[MACE-MPA-0 (machine-learned potential)] Bi2 F1 In1 O4 [C2/m, no. 12], +0.8% equibiaxial strain in (001): ΔE vs. the undeformed cell = 0.931 meV atom⁻¹, mean biaxial stress (tension positive) = 1.259 GPa